First-principles data

Task: estimate the r²SCAN+rVV10 result for Y2Mn2O7 (space group Fd-3m).
Answer: calculated band gap E_g 1.83 eV

Q: What does PBEsol give for a dilute solid solution of ruthenium in Mg1 Sn1 Zr6 (space group P-6m2, No. 187)?
A: The enthalpy of dissolution per Ru atom is 0.51 eV, the Ru dissolution enthalpy under solute-saturated conditions is 1.79 eV and the Ru solute misfit volume ΔV is -11.2 Å^3.

Q: What does r²SCAN+rVV10 give for Sc5Co4Ag (space group P4/mmm)?
A: The bulk modulus is 98 GPa.

Q: What does r²SCAN+rVV10 give for Ag1 Al4 Cu3 Te8 (space group P1, No. 1)?
A: The shear modulus μ is 24 GPa and the modulus of elasticity is 63 GPa.

Q: What does rev-vdW-DF2 give for titanium triselenide (TiSe3) (space group P2_1/m, No. 11)?
A: The calculated band gap E_g is 0.00 eV.

Task: estimate the r2SCAN result for F48 Hf8 Sb1 Zn7 (space group P-1, No. 2) (remark: the magnetic order is undecided).
Answer: total magnetic moment per atom 0.02 μB per atom

Q: What does HSE06 give for Al1 Ga1 O3 (space group R32, No. 155)?
A: The total magnetic moment per atom is 0.00 μB per atom.

Q: What does HSE06 give for cubic lanthanum(III) oxide (space group Ia-3, No. 206)?
A: The calculated band gap E_g is 4.95 eV.
When La2O3 (C-form, Ia-3) is measured, the optical gap is 5.6 eV (film, onset of strong absorption, UV absorption edge).